Computed values

compound & symmetry & system & theory & remark & result & experimental value \\
\hline
Ga2AlAs3 & C2221 & In substituting for Ga (site 1 of 2), 1 in 8 & PBEsol & doubtful: it relaxed to a cell whose proportions differ from the given one's by over 8% & calculated widest gap near the Fermi level 0.775 eV; calculated gap between filled and empty levels 0.775 eV & - \\
GdTaO4 & P2/c & Ti substituting for Ta, 1 in 4 & r2SCAN & - & substitution energy 2.48 eV & - \\
Ag & - & - & PBEsol & - & lattice constant a 4.053 Å & a = 4.09 Å (fcc) \\
Mg$_2$Au$_4$AgAl & R$\bar{3}$m, rhombohedral & (11$\bar{2}$0) surface plane, 11.4 Å film & HSE06 & - & calculated band gap 0.00 eV & - \\
Pb$_2$ZnO$_2$Cl$_2$ & C2/m, monoclinic & - & r2SCAN+rVV10 & - & hole mass (harmonic mean over directions) 1.067 m_e & - \\
In4Ga3N7 & R3m & neutral Cu interstitial, 42-atom cell, from the pure elements & r2SCAN & - & formation energy 3.26 eV & - \\
Na$_2$PtTe$_2$ & Cmc2$_1$, orthorhombic & P-on-Te substitution (P$_{Te}$) (5-fold site), 1 in 12 & SevenNet-l3i5 (machine-learned potential) & - & substitution energy 0.37 eV & - \\
La$_2$ScTe$_2$S$_2$ & I4/mmm, tetragonal & - & r2SCAN & - & density of states within about 0.2 eV of the Fermi level 0.652 states/eV per atom & - \\
Nb$_3$WCo$_2$ & P4/mmm, tetragonal & - & r2SCAN & - & magnetic moment 0.55 μB/atom & - \\
Mg$_2$IrSi$_2$ & P4/mbm, tetragonal & (100) surface plane, 6.2 Å film & r2SCAN+SOC & - & work function 3.53 eV & - \\
Hf$_2$TiTe$_6$ & R$\bar{3}$, rhombohedral & neutral Hf-on-Ti antisite (Hf$_{Ti}$), 36-atom cell, from the pure elements & HSE06+D3(BJ) & doubtful: it includes the strain energy of another functional's geometry & formation energy -0.74 eV & - \\
HfZr$_2$Cr$_2$N$_5$ & C2/m, monoclinic & (001) surface plane, 9.8 Å film & HSE06 & - & magnetic moment 0.64 μB/atom & - \\
Na$_2$SiTeO$_6$ & R3, rhombohedral & vanadium-on-Te substitution, 1 in 4 & LDA+U & - & net spin moment of the cell 0.999 μB; largest spin moment on one atom 0.134 μB & - \\
Ca2Cu3O5 & Cmmm & Ba substituting for Ca, 1 in 8 & PET-OMat-S (machine-learned potential) & - & substitution energy 1.12 eV & - \\
Fe$_3$PtNi$_2$ & Pmma, orthorhombic & (100) surface plane, 3.6 Å film & BEEF-vdW & - & work function 4.89 eV & - \\
Rh7Ga & Fm-3m & neutral B interstitial, 32-atom cell & PBEsol & doubtful: the average over energy may be far from the value at the Fermi level itself, and can even change the other way & density of states within about 0.4 eV of the Fermi level 1.001 states/eV per atom & - \\
Pt5SSe9 & P3m1 & neutral Se vacancy (site 2 of 9), 60-atom cell & GAM & - & density of states within about 0.4 eV of the Fermi level 0.266 states/eV per atom & - \\
Ge$_{11}$Si & C2, monoclinic & Ga-on-Ge substitution (Ga$_{Ge}$) (site 1 of 6), 1 in 44 & r2SCAN & - & lattice constant a 12.64 Å; lattice constant b 5.657 Å; lattice constant c 7.970 Å; mean distance from the doped site to its 4 nearest neighbours 2.435 Å; change in volume per atom -0.020 % & - \\
L10 NiFe & - & As-on-Fe substitution (As$_{Fe}$), 1 in 16 & MACE-MPA-0 (machine-learned potential) & - & substitution energy 0.06 eV & - \\
Cu$_6$ZnO$_8$ & Fm$\bar{3}$m, cubic & Mn-on-Zn substitution (Mn$_{Zn}$), 1 in 4 & PBEsol & doubtful & net spin moment of the cell 1.497 μB & - \\
BaCuGa$_2$ & Cmcm, orthorhombic & - & r2SCAN & - & volume 22.8 Å³/atom & - \\
ordered Ag$_3$Ta$_{0.5}$Nb$_{0.5}$S$_4$ & P$\bar{4}$m2, tetragonal & neutral Ag vacancy (V$_{Ag}$) (site 3 of 3), 32-atom cell & r2SCAN+D3(BJ) & - & calculated widest gap near the Fermi level 1.923 eV; calculated gap between filled and empty levels 0.000 eV & - \\
Ba$_3$NiO$_4$ & R$\bar{3}$c, rhombohedral & - & HSE06 & - & calculated gap between filled and empty levels 3.534 eV; largest spin moment on one atom 1.516 μB & - \\
Y$_2$Fe$_3$RuAs$_2$P$_2$ & C2, monoclinic & - & MACE-MPA-0 (machine-learned potential) & - & volume 15.2 Å³/atom & - \\
Nb$_3$S & Pm$\bar{3}$n, cubic & - & GFN1-xTB (tight binding) & - & volume 18.8 Å³/atom & - \\
MgRuNiGa & F$\bar{4}$3m, cubic & (110) surface plane, 10.5 Å film & r2SCAN+rVV10 & - & surface energy 2.00 J/m2 & - \\
Sr$_5$O$_4$ & I4/m, tetragonal & (101) surface plane, 8.8 Å film & HISS+SOC & - & calculated band gap 0.00 eV & - \\
NiCu$_{11}$Sn$_4$ & Pmm2, orthorhombic & neutral Sn-on-Cu antisite (Sn$_{Cu}$) (site 1 of 6), 32-atom cell & r2SCAN & - & mean outward shift of the defect site's first shell of neighbours 0.113 Å; largest shift of a host atom 0.364 Å & - \\
TeAsI & C2/m, monoclinic & Sb-on-As substitution (Sb$_{As}$), 1 in 12 & r2SCAN+D4 & doubtful: it includes the strain energy of another functional's geometry & substitution energy -0.38 eV & - \\
V$_4$CrMn$_3$ & P4/mmm, tetragonal & Nb-on-Cr substitution (Nb$_{Cr}$), 1 in 4 & r2SCAN+rVV10 & - & substitution energy 0.87 eV & - \\
ordered Hf$_{0.2}$Ti$_{0.8}$S$_2$ & P$\bar{3}$m1, trigonal & neutral interstitial Ti (Ti$_{i}$), 60-atom cell, from the pure elements & rVV10 & - & formation energy -2.22 eV & - \\
L12 TiPt$_3$ & - & In-on-Pt substitution (In$_{Pt}$), 4.17% In & HSE06 & - & density of states within about 0.4 eV of the Fermi level 0.596 states/eV per atom & - \\